r2SCAN predicts that Pd9GaSb2 (P4/mmm) has a n(Sb 5s) per atom summed over filled states of 1.6, a centroid of the occupied Sb 5s PDOS (EF = 0) of -10.14 eV, a n(Sb 5p) per atom summed over filled states of 3.0 and a centroid of the occupied Sb 5p PDOS (EF = 0) of -5.18 eV.
r²SCAN+rVV10 predicts that monoclinic C₁₀H₁₀O₄ (P2₁/c) has a n(C 2p) per atom summed over filled states of 2.7, a centre of gravity of the occupied C 2p states with respect to the top of the valence band of -4.43 eV, a n(H 1s) per atom summed over filled states of 0.7, a centre of gravity of the occupied H 1s states with respect to the top of the valence band of -4.76 eV, a n(O 2p) per atom summed over filled states of 4.5 and a centre of gravity of the occupied O 2p states with respect to the top of the valence band of -3.61 eV.
r2SCAN gives Mg3Pt2Cu (Cmmm) a n(Pt 5d) per atom summed over filled states of 9.4, a centroid of the occupied Pt 5d PDOS (EF = 0) of -3.34 eV, a n(Cu 3d) per atom summed over filled states of 9.8 and a centroid of the occupied Cu 3d PDOS (EF = 0) of -3.10 eV.
r²SCAN+rVV10 predicts that hexagonal ordered W₀.₅Mo₀.₅TeSe (P-6m2) has a n(Te 5p) per atom summed over filled states of 4.1, a centre of gravity of the occupied Te 5p states with respect to the top of the valence band of -3.30 eV, a n(Se 4p) per atom summed over filled states of 4.2 and a centre of gravity of the occupied Se 4p states with respect to the top of the valence band of -3.83 eV.
r2SCAN predicts that cubic Rh₃TbC (Pm-3m) has a n(Tb 5d) per atom summed over filled states of 2.0, a centroid of the occupied Tb 5d PDOS (EF = 0) of -3.35 eV, a n(Rh 4d) per atom summed over filled states of 8.1, a centroid of the occupied Rh 4d PDOS (EF = 0) of -2.99 eV, a n(C 2p) per atom summed over filled states of 3.1 and a centroid of the occupied C 2p PDOS (EF = 0) of -5.97 eV.
r2SCAN predicts that ZrTiAu2Ge4 (P4mm) has a n(Zr 4d) per atom summed over filled states of 3.2, a centroid of the occupied Zr 4d PDOS (EF = 0) of -2.40 eV, a n(Ti 3d) per atom summed over filled states of 3.0, a centroid of the occupied Ti 3d PDOS (EF = 0) of -1.69 eV, a n(Au 5d) per atom summed over filled states of 9.6 and a centroid of the occupied Au 5d PDOS (EF = 0) of -5.04 eV.
r2SCAN gives trigonal RbAg₃CdC₆N₆ (P312) a n(Rb 4p) per atom summed over filled states of 6.0, a centre of gravity of the occupied Rb 4p states with respect to the top of the valence band of -9.40 eV, a n(Ag 4d) per atom summed over filled states of 9.7, a centre of gravity of the occupied Ag 4d states with respect to the top of the valence band of -2.73 eV, a n(Cd 4d) per atom summed over filled states of 9.9 and a centre of gravity of the occupied Cd 4d states with respect to the top of the valence band of -6.72 eV.
r2SCAN predicts that monoclinic Ho₂Na₂B₂TeO₁₀ (P2₁/c) has a n(Te 5p) per atom summed over filled states of 1.3, a centre of gravity of the occupied Te 5p states with respect to the top of the valence band of -5.46 eV, a n(O 2p) per atom summed over filled states of 5.0 and a centre of gravity of the occupied O 2p states with respect to the top of the valence band of -2.29 eV.
r²SCAN+U predicts that tetragonal MnCoMg₁₄O₁₆ (P4/mmm) has a n(Co 3d) per atom summed over filled states of 7.2, a centre of gravity of the occupied Co 3d states with respect to the top of the valence band of -3.60 eV, a n(Mn 3d) per atom summed over filled states of 5.2, a centre of gravity of the occupied Mn 3d states with respect to the top of the valence band of -2.57 eV, a n(O 2p) per atom summed over filled states of 5.5 and a centre of gravity of the occupied O 2p states with respect to the top of the valence band of -3.99 eV.
r2SCAN gives tetragonal Pt₂RhNi (P4/mmm) a n(Ni 3d) per atom summed over filled states of 8.7, a centroid of the occupied Ni 3d PDOS (EF = 0) of -2.06 eV, a n(Rh 4d) per atom summed over filled states of 8.2, a centroid of the occupied Rh 4d PDOS (EF = 0) of -2.71 eV, a n(Pt 5d) per atom summed over filled states of 8.9 and a centroid of the occupied Pt 5d PDOS (EF = 0) of -3.67 eV.
r²SCAN+U predicts that monoclinic Pu₂MgK₃O₉ (Cm) has a n(K 3p) per atom summed over filled states of 6.0, a centre of gravity of the occupied K 3p states with respect to the top of the valence band of -11.99 eV, a n(Pu 6d) per atom summed over filled states of 1.6, a centre of gravity of the occupied Pu 6d states with respect to the top of the valence band of -3.68 eV, a n(Pu 5f) per atom summed over filled states of 4.7 and a centre of gravity of the occupied Pu 5f states with respect to the top of the valence band of -2.48 eV.
r²SCAN+rVV10 gives CsK2In3Br6 (C2/m) a n(In 5p) per atom summed over filled states of 0.9, a n(Br 4p) per atom summed over filled states of 5.5 and a centre of gravity of the occupied Br 4p states with respect to the top of the valence band of -2.10 eV.
r²SCAN+rVV10 gives C14H16Cl2GaNP2S2 (P-1) a n(S 3p) per atom summed over filled states of 4.5, a centre of gravity of the occupied S 3p states with respect to the top of the valence band of -1.58 eV, a n(Cl 3p) per atom summed over filled states of 5.4 and a centre of gravity of the occupied Cl 3p states with respect to the top of the valence band of -1.82 eV.
r²SCAN+rVV10 predicts that rhombohedral ordered K₀.₅Li₀.₅SrCl₃ (R3) has a n(K 3p) per atom summed over filled states of 6.0, a centre of gravity of the occupied K 3p states with respect to the top of the valence band of -10.75 eV, a n(Cl 3p) per atom summed over filled states of 5.8 and a centre of gravity of the occupied Cl 3p states with respect to the top of the valence band of -0.75 eV.
r²SCAN+U predicts that monoclinic Fe₂Mo₂O₇(SeO₃)₂·H₂O (C2/c) has a n(Se 4p) per atom summed over filled states of 2.1, a centre of gravity of the occupied Se 4p states with respect to the top of the valence band of -4.63 eV, a n(O 2p) per atom summed over filled states of 4.9 and a centre of gravity of the occupied O 2p states with respect to the top of the valence band of -2.72 eV.
r²SCAN+U+rVV10 gives triclinic MoCsH₂Cl₈ (P-1) a n(Cs 5p) per atom summed over filled states of 6.0, a centre of gravity of the occupied Cs 5p states with respect to the top of the valence band of -6.19 eV, a n(Mo 4d) per atom summed over filled states of 4.4, a n(H 1s) per atom summed over filled states of 0.4, a centre of gravity of the occupied H 1s states with respect to the top of the valence band of -5.22 eV and a n(Cl 3p) per atom summed over filled states of 5.3.
r2SCAN gives orthorhombic MgLiNaCl₄ (Imma) a n(Cl 3p) per atom summed over filled states of 5.8 and a centre of gravity of the occupied Cl 3p states with respect to the top of the valence band of -1.20 eV.
r2SCAN predicts that triclinic ordered K₀.₅Li₀.₅BiF₄ (P-1) has a n(K 3p) per atom summed over filled states of 6.0, a centre of gravity of the occupied K 3p states with respect to the top of the valence band of -9.84 eV, a n(Bi 6s) per atom summed over filled states of 1.9, a centre of gravity of the occupied Bi 6s states with respect to the top of the valence band of -7.03 eV, a n(Bi 6p) per atom summed over filled states of 1.0 and a centre of gravity of the occupied Bi 6p states with respect to the top of the valence band of -3.76 eV.
r2SCAN gives orthorhombic NbMg₂AcN₄ (Pmn2₁) a n(Ac 6d) per atom summed over filled states of 1.6, a centre of gravity of the occupied Ac 6d states with respect to the top of the valence band of -2.36 eV, a n(Ac 5f) per atom summed over filled states of 0.5, a centre of gravity of the occupied Ac 5f states with respect to the top of the valence band of -1.92 eV, a n(Nb 4d) per atom summed over filled states of 3.2 and a centre of gravity of the occupied Nb 4d states with respect to the top of the valence band of -2.78 eV.
r2SCAN predicts that orthorhombic Zn₅MgCa₆ (Cmmm) has a n(Zn 3d) per atom summed over filled states of 10 and a centroid of the occupied Zn 3d PDOS (EF = 0) of -7.13 eV.
r2SCAN predicts that tetragonal Sn₂CdCe (P4/mmm) has a n(Ce 5d) per atom summed over filled states of 2.7, a centroid of the occupied Ce 5d PDOS (EF = 0) of -2.50 eV, a n(Ce 4f) per atom summed over filled states of 1.1, a centroid of the occupied Ce 4f PDOS (EF = 0) of -0.51 eV, a n(Cd 4d) per atom summed over filled states of 9.9 and a centroid of the occupied Cd 4d PDOS (EF = 0) of -9.22 eV.
r²SCAN+rVV10 gives tetragonal BiSrS₂F (P4/nmm) a n(Bi 6s) per atom summed over filled states of 1.9, a centre of gravity of the occupied Bi 6s states with respect to the top of the valence band of -10.19 eV, a n(Bi 6p) per atom summed over filled states of 2.0, a centre of gravity of the occupied Bi 6p states with respect to the top of the valence band of -3.36 eV, a n(S 3p) per atom summed over filled states of 4.8 and a centre of gravity of the occupied S 3p states with respect to the top of the valence band of -1.84 eV.
r2SCAN gives hexagonal In₃AgPt₂Y₃ (P-62m) a n(Y 4d) per atom summed over filled states of 2.0, a centroid of the occupied Y 4d PDOS (EF = 0) of -2.47 eV, a n(Pt 5d) per atom summed over filled states of 9.0, a centroid of the occupied Pt 5d PDOS (EF = 0) of -3.32 eV, a n(Ag 4d) per atom summed over filled states of 9.7 and a centroid of the occupied Ag 4d PDOS (EF = 0) of -5.56 eV.
r2SCAN gives Cu2FeGeS4 (I-4) a n(Ge 4p) per atom summed over filled states of 2.2, a n(S 3p) per atom summed over filled states of 4.8 and a centre of gravity of the occupied S 3p states with respect to the top of the valence band of -4.33 eV.
r2SCAN gives monoclinic Sn₅Ru₂Sc₄ (P2/m) a n(Sc 3d) per atom summed over filled states of 1.9, a centroid of the occupied Sc 3d PDOS (EF = 0) of -1.97 eV, a n(Ru 4d) per atom summed over filled states of 7.5, a centroid of the occupied Ru 4d PDOS (EF = 0) of -2.05 eV, a n(Sn 5s) per atom summed over filled states of 1.5 and a centroid of the occupied Sn 5s PDOS (EF = 0) of -7.45 eV.
r²SCAN+rVV10 predicts that rhombohedral La₂GeTe (R-3m) has a n(La 5d) per atom summed over filled states of 2.0, a n(La 4f) per atom summed over filled states of 0.1, a centroid of the occupied La 4f PDOS (EF = 0) of -1.17 eV, a n(Ge 4s) per atom summed over filled states of 1.4, a centroid of the occupied Ge 4s PDOS (EF = 0) of -7.04 eV and a n(Ge 4p) per atom summed over filled states of 3.2.
r²SCAN+U gives rhombohedral NiTi₃V₂P₆O₂₄ (R3) a n(P 3p) per atom summed over filled states of 1.0, a centre of gravity of the occupied P 3p states with respect to the top of the valence band of -7.44 eV, a n(O 2p) per atom summed over filled states of 5.0 and a centre of gravity of the occupied O 2p states with respect to the top of the valence band of -5.22 eV.
r2SCAN predicts that orthorhombic Pb₂TlPt₂PdCe₃ (Amm2) has a n(Ce 5d) per atom summed over filled states of 2.1, a centroid of the occupied Ce 5d PDOS (EF = 0) of -2.59 eV, a n(Ce 4f) per atom summed over filled states of 1.2, a centroid of the occupied Ce 4f PDOS (EF = 0) of -0.31 eV, a n(Pd 4d) per atom summed over filled states of 9.2 and a centroid of the occupied Pd 4d PDOS (EF = 0) of -3.29 eV.
r²SCAN+rVV10 predicts that hexagonal Os₂Ca₂I (P6₃/mmc) has a n(Os 5d) per atom summed over filled states of 7.1, a centroid of the occupied Os 5d PDOS (EF = 0) of -3.28 eV, a n(I 5p) per atom summed over filled states of 5.7 and a centroid of the occupied I 5p PDOS (EF = 0) of -4.91 eV.
r2SCAN predicts that hexagonal Al₂K₃H₉ (P6₃/mmc) has a n(K 3p) per atom summed over filled states of 6.0, a centre of gravity of the occupied K 3p states with respect to the top of the valence band of -13.05 eV, a n(Al 3p) per atom summed over filled states of 2.1, a centre of gravity of the occupied Al 3p states with respect to the top of the valence band of -2.84 eV, a n(H 1s) per atom summed over filled states of 1.3 and a centre of gravity of the occupied H 1s states with respect to the top of the valence band of -2.06 eV.
r2SCAN predicts that orthorhombic Al₃Cu₂NiTi₂Sc (Amm2) has a n(Sc 3d) per atom summed over filled states of 1.9, a centroid of the occupied Sc 3d PDOS (EF = 0) of -1.85 eV, a n(Ti 3d) per atom summed over filled states of 2.9, a centroid of the occupied Ti 3d PDOS (EF = 0) of -1.46 eV, a n(Ni 3d) per atom summed over filled states of 8.9 and a centroid of the occupied Ni 3d PDOS (EF = 0) of -2.43 eV.
r2SCAN predicts that orthorhombic Cs₄Mo₅O₂₂P₂ (C222₁) has a n(O 2p) per atom summed over filled states of 4.8 and a centre of gravity of the occupied O 2p states with respect to the top of the valence band of -2.13 eV.